Relaxed structures from a DFT study of Mg at the coincidence interface of Ru(0001) with Al-terminated α-Al2O3(0001)

They can include metastable forms and reference structures, such as a clean host or a free molecule. Learned potentials proposed many of the starting structures, and made any amorphous part.

A slab (Al32MgO48Ru83), relaxed in r2SCAN with the first 28 atoms held:
164
Lattice="8.113 4.684 0 -8.113 4.684 0 0 0 35.43" pbc="T T F"
O 1.324 0.843 13.208
O 0.068 3.117 13.208
O 2.665 3.068 13.208
O -2.732 3.185 13.208
O 5.381 3.185 13.208
O -1.392 5.41 13.208
O 6.721 5.41 13.208
O -3.989 5.459 13.208
O 1.324 5.527 13.208
O 4.124 5.459 13.208
O 0.068 7.801 13.208
O 2.665 7.752 13.208
Al -1.352 2.343 13.822
Al -5.409 4.685 13.822
Al 2.704 4.685 13.822
Al -1.352 7.027 13.822
Ru 0.008 1.559 16.278
Ru 2.703 1.57 16.278
Ru -4.049 3.901 16.278
Ru -1.353 3.912 16.278
Ru 1.346 3.899 16.278
Ru 4.064 3.901 16.278
Ru 6.76 3.912 16.278
Ru -2.711 6.241 16.278
Ru 0.008 6.243 16.278
Ru 5.402 6.241 16.278
Ru 2.703 6.254 16.278
Ru 1.346 8.583 16.278
Al 0 0.001 6.501
Al -4.056 2.343 6.501
Al 4.056 2.343 6.501
Al 0 4.685 6.502
O 2.595 1.543 6.692
O 0.039 1.667 6.692
O 1.423 3.818 6.692
O -1.462 3.885 6.692
O 6.651 3.885 6.692
O -4.018 4.009 6.692
O 4.095 4.009 6.692
O -2.633 6.16 6.692
O 2.595 6.227 6.692
O 5.48 6.16 6.692
O 0.039 6.351 6.692
O 1.423 8.502 6.692
Al -1.352 2.343 7.596
Al -5.409 4.685 7.596
Al 2.704 4.685 7.596
Al -1.352 7.027 7.596
Al 1.352 2.343 7.854
Al -2.704 4.685 7.854
Al 5.409 4.685 7.854
Al 1.352 7.027 7.854
O -1.35 0.883 8.86
O -2.617 3.071 8.86
O -0.089 3.074 8.86
O -5.407 3.225 8.86
O 2.706 3.225 8.86
O -6.673 5.413 8.86
O -4.146 5.416 8.86
O 1.44 5.413 8.86
O 3.967 5.416 8.86
O -1.35 5.567 8.86
O -2.617 7.755 8.86
O -0.089 7.758 8.86
Al 0 0.001 9.743
Al -4.056 2.343 9.743
Al 4.057 2.343 9.743
Al 0 4.685 9.743
Al -1.352 2.343 10.195
Al -5.409 4.685 10.196
Al 2.704 4.685 10.195
Al -1.352 7.027 10.195
O 0.01 1.455 11.06
O 2.792 1.625 11.06
O -4.046 3.797 11.06
O 4.067 3.797 11.06
O 1.254 3.949 11.06
O -1.264 3.967 11.06
O 6.849 3.967 11.06
O 0.01 6.139 11.06
O -2.802 6.291 11.06
O 2.792 6.309 11.06
O 5.311 6.291 11.06
O 1.254 8.633 11.06
Al 1.352 2.343 12.045
Al -2.704 4.685 12.045
Al 5.409 4.685 12.045
Al 1.352 7.027 12.045
Al 0 0.001 12.316
Al -4.056 2.343 12.316
Al 4.057 2.343 12.316
Al 0 4.685 12.317
Ru 0 0 18.331
Ru -4.056 2.343 18.331
Ru -1.352 2.343 18.307
Ru 1.352 2.345 18.329
Ru 4.056 2.343 18.332
Ru -5.409 4.684 18.306
Ru -2.705 4.685 18.335
Ru 0.002 4.684 18.326
Ru 2.702 4.683 18.302
Ru 5.409 4.685 18.335
Ru -1.353 7.027 18.306
Ru 1.353 7.026 18.336
Ru -2.705 1.562 20.462
Ru -0.001 1.563 20.457
Ru 2.702 1.563 20.457
Ru -4.058 3.903 20.459
Ru -1.352 3.903 20.457
Ru 1.349 3.902 20.477
Ru 4.053 3.903 20.458
Ru 6.759 3.903 20.459
Ru -2.708 6.246 20.461
Ru -0.001 6.244 20.457
Ru 2.701 6.244 20.458
Ru 1.35 8.585 20.462
Ru -4.058 2.343 22.598
Ru -1.353 2.342 22.61
Ru 1.35 2.342 22.601
Ru 4.053 2.343 22.614
Ru -5.41 4.684 22.595
Ru -2.708 4.683 22.598
Ru -0.001 4.684 22.6
Ru 2.701 4.683 22.597
Ru 5.407 4.684 22.598
Ru 8.11 4.683 22.597
Ru -1.354 7.027 22.595
Ru 1.35 7.024 22.615
Ru -2.703 1.563 24.744
Ru 0.002 1.563 24.736
Ru 2.696 1.563 24.736
Ru -4.059 3.903 24.731
Ru -1.35 3.906 24.736
Ru 4.049 3.907 24.737
Ru 6.759 3.903 24.731
Ru -2.71 6.247 24.744
Ru -0.004 6.239 24.736
Ru 2.703 6.239 24.737
Ru 1.349 8.584 24.744
Ru 1.35 3.903 24.752
Ru -4.049 2.348 26.862
Ru -1.343 2.349 26.875
Ru 4.045 2.349 26.877
Ru 1.351 2.366 26.868
Ru -5.409 4.676 26.86
Ru -2.713 4.689 26.862
Ru 0.019 4.674 26.868
Ru 2.683 4.673 26.867
Ru 5.417 4.689 26.862
Ru -1.361 7.031 26.86
Ru 1.351 7.015 26.877
Ru -0.001 9.36 26.862
Ru -0.027 1.508 28.917
Ru -2.695 1.568 28.918
Ru -4.057 3.905 28.91
Ru -1.413 3.908 28.917
Ru 4.114 3.908 28.917
Ru 6.76 3.904 28.91
Ru -5.386 6.195 28.916
Ru -2.716 6.252 28.917
Ru -0.033 6.292 28.916
Ru 2.736 6.295 28.917
Ru 1.351 8.576 28.917
Mg 1.351 3.904 29.455

A slab (Al32MgO48Ru84), relaxed in r2SCAN with the first 28 atoms held:
165
Lattice="8.113 4.684 0 -8.113 4.684 0 0 0 35.43" pbc="T T F"
O 1.324 0.843 13.208
O 0.068 3.117 13.208
O 2.665 3.068 13.208
O -2.732 3.185 13.208
O 5.381 3.185 13.208
O -1.392 5.41 13.208
O 6.721 5.41 13.208
O -3.989 5.459 13.208
O 1.324 5.527 13.208
O 4.124 5.459 13.208
O 0.068 7.801 13.208
O 2.665 7.752 13.208
Al -1.352 2.343 13.822
Al -5.409 4.685 13.822
Al 2.704 4.685 13.822
Al -1.352 7.027 13.822
Ru 0.008 1.559 16.278
Ru 2.703 1.57 16.278
Ru -4.049 3.901 16.278
Ru -1.353 3.912 16.278
Ru 1.346 3.899 16.278
Ru 4.064 3.901 16.278
Ru 6.76 3.912 16.278
Ru -2.711 6.241 16.278
Ru 0.008 6.243 16.278
Ru 5.402 6.241 16.278
Ru 2.703 6.254 16.278
Ru 1.346 8.583 16.278
Al 0 0.001 6.501
Al -4.056 2.343 6.501
Al 4.057 2.343 6.501
Al 0 4.685 6.501
O 2.595 1.543 6.692
O 0.039 1.667 6.692
O 1.423 3.818 6.692
O -1.462 3.885 6.692
O 6.651 3.885 6.692
O -4.018 4.009 6.692
O 4.095 4.009 6.692
O -2.633 6.16 6.692
O 2.595 6.227 6.692
O 5.48 6.16 6.692
O 0.039 6.351 6.692
O 1.423 8.502 6.692
Al -1.352 2.343 7.595
Al -5.409 4.685 7.596
Al 2.704 4.685 7.596
Al -1.352 7.027 7.595
Al 1.352 2.343 7.853
Al -2.704 4.685 7.853
Al 5.409 4.685 7.853
Al 1.352 7.027 7.853
O -1.35 0.883 8.86
O -2.617 3.071 8.86
O -0.089 3.074 8.86
O -5.407 3.225 8.86
O 2.706 3.225 8.86
O -6.673 5.413 8.86
O -4.145 5.416 8.86
O 1.44 5.413 8.86
O 3.967 5.416 8.86
O -1.35 5.567 8.86
O -2.617 7.755 8.86
O -0.089 7.758 8.86
Al 0 0.001 9.742
Al -4.056 2.343 9.742
Al 4.057 2.343 9.742
Al 0 4.685 9.742
Al -1.352 2.343 10.195
Al -5.409 4.685 10.195
Al 2.704 4.685 10.195
Al -1.352 7.027 10.195
O 0.01 1.455 11.059
O 2.792 1.625 11.059
O -4.046 3.797 11.06
O 4.067 3.797 11.06
O 1.254 3.949 11.059
O -1.264 3.967 11.059
O 6.849 3.967 11.059
O 0.01 6.139 11.059
O -2.802 6.291 11.059
O 2.792 6.309 11.059
O 5.311 6.291 11.059
O 1.254 8.633 11.059
Al 1.352 2.343 12.045
Al -2.704 4.685 12.045
Al 5.409 4.685 12.045
Al 1.352 7.027 12.045
Al 0 0.001 12.316
Al -4.056 2.343 12.316
Al 4.057 2.343 12.316
Al 0 4.685 12.316
Ru 0.001 0.001 18.33
Ru -4.055 2.343 18.33
Ru -1.351 2.343 18.305
Ru 1.353 2.343 18.334
Ru 4.058 2.343 18.331
Ru -5.407 4.685 18.306
Ru -2.703 4.685 18.333
Ru 0.002 4.685 18.33
Ru 2.706 4.685 18.306
Ru 5.41 4.685 18.333
Ru -1.351 7.027 18.306
Ru 1.354 7.027 18.334
Ru -2.704 1.561 20.462
Ru 0.001 1.561 20.462
Ru 2.705 1.562 20.46
Ru -6.76 3.903 20.46
Ru -4.055 3.903 20.46
Ru -1.351 3.904 20.462
Ru 1.352 3.903 20.46
Ru 4.057 3.903 20.46
Ru 6.762 3.905 20.46
Ru -2.704 6.246 20.46
Ru 0.001 6.245 20.46
Ru 2.705 6.246 20.46
Ru 0.001 0.001 22.6
Ru -4.053 2.343 22.6
Ru -1.35 2.342 22.604
Ru 1.353 2.343 22.601
Ru -5.407 4.684 22.595
Ru -2.702 4.683 22.601
Ru 0.002 4.683 22.6
Ru 2.706 4.684 22.596
Ru 5.412 4.685 22.601
Ru -4.054 7.026 22.598
Ru -1.35 7.026 22.595
Ru 1.354 7.027 22.599
Ru -2.7 1.562 24.747
Ru 0.002 1.562 24.747
Ru -6.755 3.903 24.737
Ru -4.054 3.904 24.739
Ru -1.349 3.903 24.747
Ru 1.355 3.904 24.739
Ru 4.057 3.903 24.736
Ru -5.403 6.245 24.736
Ru -2.701 6.248 24.737
Ru 0.003 6.249 24.736
Ru 2.705 6.245 24.736
Ru -1.349 8.588 24.739
Ru -4.06 2.346 26.867
Ru -1.347 2.343 26.884
Ru 1.365 2.347 26.868
Ru -5.403 4.685 26.879
Ru -2.706 4.691 26.868
Ru 0.012 4.691 26.867
Ru 2.709 4.685 26.879
Ru 5.412 4.677 26.868
Ru -4.051 7.028 26.877
Ru -1.347 7.029 26.879
Ru 1.357 7.027 26.877
Ru 0.007 9.361 26.867
Ru 0.048 1.539 28.925
Ru 2.702 1.56 28.923
Ru -6.757 3.913 28.922
Ru -4.046 3.902 28.925
Ru 1.353 3.902 28.924
Ru 4.063 3.913 28.923
Ru 6.766 3.911 28.925
Ru -1.346 3.953 28.925
Ru -2.692 6.242 28.922
Ru -0.001 6.242 28.923
Ru 2.717 6.244 28.923
Ru 5.372 6.222 28.925
Mg -1.349 2.343 31.053

A slab (Al32MgO48Ru84), relaxed in r2SCAN with the first 28 atoms held:
165
Lattice="8.113 4.684 0 -8.113 4.684 0 0 0 35.43" pbc="T T F"
O 1.324 0.843 13.208
O 0.068 3.117 13.208
O 2.665 3.068 13.208
O -2.732 3.185 13.208
O 5.381 3.185 13.208
O -1.392 5.41 13.208
O 6.721 5.41 13.208
O -3.989 5.459 13.208
O 1.324 5.527 13.208
O 4.124 5.459 13.208
O 0.068 7.801 13.208
O 2.665 7.752 13.208
Al -1.352 2.343 13.822
Al -5.409 4.685 13.822
Al 2.704 4.685 13.822
Al -1.352 7.027 13.822
Ru 0.008 1.559 16.278
Ru 2.703 1.57 16.278
Ru -4.049 3.901 16.278
Ru -1.353 3.912 16.278
Ru 1.346 3.899 16.278
Ru 4.064 3.901 16.278
Ru 6.76 3.912 16.278
Ru -2.711 6.241 16.278
Ru 0.008 6.243 16.278
Ru 5.402 6.241 16.278
Ru 2.703 6.254 16.278
Ru 1.346 8.583 16.278
Al 0 0.001 6.501
Al -4.056 2.343 6.501
Al 4.057 2.343 6.501
Al 0 4.685 6.501
O 2.595 1.543 6.692
O 0.039 1.667 6.692
O 1.423 3.818 6.692
O -1.462 3.885 6.691
O 6.651 3.885 6.692
O -4.018 4.009 6.692
O 4.095 4.009 6.692
O -2.633 6.16 6.691
O 2.595 6.227 6.692
O 5.48 6.16 6.692
O 0.039 6.351 6.692
O 1.423 8.502 6.692
Al -1.352 2.343 7.595
Al -5.409 4.685 7.595
Al 2.704 4.685 7.595
Al -1.352 7.027 7.595
Al 1.352 2.343 7.853
Al -2.704 4.685 7.853
Al 5.409 4.685 7.853
Al 1.352 7.027 7.853
O -1.35 0.883 8.86
O -2.617 3.071 8.86
O -0.089 3.074 8.86
O -5.407 3.225 8.86
O 2.706 3.225 8.86
O -6.673 5.413 8.86
O -4.145 5.416 8.86
O 1.44 5.413 8.86
O 3.968 5.416 8.86
O -1.35 5.567 8.86
O -2.617 7.755 8.86
O -0.089 7.758 8.86
Al 0 0.001 9.742
Al -4.056 2.343 9.742
Al 4.057 2.343 9.742
Al 0 4.685 9.742
Al -1.352 2.343 10.195
Al -5.409 4.685 10.195
Al 2.704 4.685 10.195
Al -1.352 7.027 10.195
O 0.01 1.455 11.059
O 2.792 1.625 11.059
O -4.046 3.797 11.059
O 4.067 3.797 11.059
O 1.254 3.949 11.059
O -1.264 3.967 11.059
O 6.849 3.967 11.059
O 0.01 6.139 11.059
O -2.802 6.291 11.059
O 2.792 6.309 11.059
O 5.311 6.291 11.059
O 1.254 8.633 11.059
Al 1.352 2.343 12.045
Al -2.704 4.685 12.045
Al 5.409 4.685 12.045
Al 1.352 7.027 12.045
Al 0 0.001 12.316
Al -4.056 2.343 12.316
Al 4.057 2.343 12.316
Al 0 4.685 12.316
Ru 0.002 0.001 18.33
Ru -4.055 2.343 18.33
Ru -1.351 2.343 18.306
Ru 1.354 2.343 18.333
Ru 4.059 2.343 18.331
Ru -5.407 4.685 18.305
Ru -2.703 4.685 18.334
Ru 0.002 4.685 18.33
Ru 2.706 4.685 18.305
Ru 5.411 4.685 18.334
Ru -1.351 7.027 18.305
Ru 1.354 7.027 18.334
Ru -2.703 1.561 20.46
Ru 0.002 1.561 20.461
Ru 2.706 1.562 20.46
Ru -6.759 3.904 20.461
Ru -4.054 3.903 20.461
Ru -1.35 3.904 20.46
Ru 1.353 3.903 20.46
Ru 4.058 3.903 20.46
Ru 6.762 3.904 20.46
Ru -2.703 6.245 20.46
Ru 0.002 6.245 20.46
Ru 2.706 6.246 20.461
Ru -4.053 2.342 22.599
Ru -1.348 2.342 22.595
Ru 1.355 2.341 22.604
Ru -8.109 4.685 22.602
Ru -5.406 4.685 22.6
Ru -2.701 4.685 22.599
Ru 0.003 4.684 22.599
Ru 2.708 4.684 22.595
Ru 5.412 4.685 22.6
Ru -4.054 7.026 22.598
Ru -1.349 7.026 22.596
Ru 1.355 7.027 22.599
Ru -2.701 1.561 24.738
Ru 0.005 1.561 24.744
Ru -6.756 3.905 24.744
Ru -4.051 3.903 24.741
Ru -1.348 3.905 24.738
Ru 1.357 3.905 24.742
Ru 4.061 3.906 24.738
Ru -5.405 6.245 24.743
Ru -2.698 6.245 24.738
Ru 0.003 6.245 24.738
Ru 2.711 6.245 24.738
Ru -1.348 8.587 24.741
Ru -4.049 2.342 26.88
Ru -1.351 2.347 26.863
Ru 1.359 2.347 26.87
Ru -8.11 4.684 26.871
Ru -5.399 4.684 26.868
Ru -2.696 4.686 26.88
Ru 0.006 4.687 26.879
Ru 2.712 4.686 26.878
Ru 5.414 4.685 26.879
Ru -4.043 7.031 26.864
Ru -1.346 7.026 26.878
Ru 1.359 7.02 26.865
Ru -2.693 1.569 28.921
Ru -0.036 1.587 28.922
Ru -4.06 3.911 28.931
Ru -1.348 3.898 28.921
Ru 1.36 3.892 28.931
Ru 4.067 3.898 28.921
Ru 0.015 6.247 28.921
Ru 2.704 6.247 28.921
Ru -5.359 6.271 28.922
Ru -2.701 6.253 28.921
Ru 1.359 8.541 28.922
Ru -1.335 8.594 28.931
Mg 1.356 0.785 31.057
